DFT results

Compound & Symmetry & System & experiment & Functional & θ$_D$ from elastic constants [K] \\
\hline
Ca2CrN3 & P-1 & - & - & r²SCAN & 545.0 \\
Ta$_3$W$_2$ & C2/m, #12 & - & Ta0.60W0.40 (alloy, A2 (bcc), Im-3m): Debye temperature = 291 K (calorimetric, low-temperature limit) & GGA-PBEsol & 272.1 \\
Zr2WGe6 & C222 & - & - & r²SCAN & 442.3 \\
PbSi4 & Imm2 & - & - & GGA-PBEsol & 356.4 \\
Ga3Al2P4Sb & Imm2 & - & - & PET-OMAD-S (machine-learned potential) & 369.4 \\
Ti$_5$Pt & C2/m, #12 & - & - & r²SCAN & 368.1 \\
Ba2BiH & P4/nmm & - & - & vdW-DF3-opt2 & 188.2 \\
HfGe & Pnma, #62 & on the lattice of HfSi & - & GGA-PBEsol & 357.6 \\
Nb$_2$Ag & Cmmm, #65 & - & - & GGA-PBEsol & 305.0 \\
MgCd$_3$Zn$_2$S$_6$ & P3m1, #156 & on the lattice of MgCd3Zn2Se6 & - & GGA-PBEsol & 267.5 \\
BaAg2GeS4 & I222 & - & - & r²SCAN & 224.0 \\
Sc$_4$InSeS$_2$ & P2/m, #10 & - & - & r²SCAN & 394.2 \\